Simulation summary

## SnZr2Se6 (space group P-31m, #162)
HSE12 results
calculated smallest valence-to-conduction band gap at the same k-point: 1.083 eV